Computed values

Rb2LiAlSb2 (space group Ibam) was studied in r2SCAN+rVV10, where its electron mass (along c) equals 0.48 m_e, its electron mass (along a) equals 0.77 m_e and its electron mass (along b) equals 1.2 m_e.
Within HSE06, Ba5SiO4Cl6 (space group C2/c) is found to have a computed least direct gap of 6.22 eV and a computed band gap with spin-orbit coupling of 6.23 eV.
Mg5CrRh6 (space group Immm) was studied in r²SCAN, where its log moment slope with log volume equals 1.04 and its hydrostatic bulk modulus equals 137 GPa.
Within r²SCAN, monoclinic Cr3Se4 (space group C2/m) is found to have a magnetisation of 0.83 T and a spin polarisation at Fermi level of 100 %.
Within r2SCAN+rVV10 shifted to the HSE06 gap, MgBiRbTe3 (space group P21/m) is found to have a refractive index at long wavelengths of 2.88, an electronic permittivity of 8.31, a refractive index at 589 nm of 3.61, a birefringence at long wavelengths of 0.353, a birefringence at 589 nm of 0.986 and an onset of direct absorption at 1 per μm of 2.21 eV.
Within r²SCAN, Tb3AlC (space group Pm-3m) is found to have a mean Bader basin volume (Tb) of 19.5 Å³, a mean Bader basin volume (Al) of 41.9 Å³ and a mean Bader basin volume (C) of 17.6 Å³.
shcherbinaite (vanadia) was studied in r2SCAN+rVV10, where its electron mass (along a) equals 1.7 m_e, its electron mass (along b) equals 3.7 m_e and its electron mass (along c) equals 5.7 m_e.
Within r²SCAN, LaMgIn (space group P-62m) is found to have an interband ε2 (3 eV) of 8.7 and an interband ε2 (5 eV) of 5.8.
Within r2SCAN + SOC, ZrSr7N6 (space group Pbcn) is found to have a valence spin splitting of 0.00 meV, a valence spin splitting coefficient α of 0.00 eV Å, a conduction spin splitting of 0.00 meV and a conduction spin splitting coefficient α of 0.00 eV Å.
Within r²SCAN, AgBa2O2F (space group R-3m) is found to have a field gradient Vzz (Ag) of -23.9 ×10²¹ V/m², a field gradient's asymmetry (Ag) of 0.00, a field gradient Vzz (Ba) of 21.0 ×10²¹ V/m², a field gradient's asymmetry (Ba) of 0.00, a quadrupole coupling size (Ba) of 120 MHz and a highest NQR line (Ba) of 59.8 MHz.
Within r2SCAN+rVV10, BaLaCl5 (space group C2/c) is found to have an electron mass (at 2° from [10−1]) of 42 m_e.
Within r2SCAN+rVV10, AgFr5Cl4 (space group I4/mmm) is found to have an electrons per atom (filled shells, Ag 4d) of 10, a band centre from the valence band top (filled shells, Ag 4d) of -3.55 eV, an electrons per atom (filled shells, Cl 3p) of 5.8 and a band centre from the valence band top (filled shells, Cl 3p) of -3.40 eV.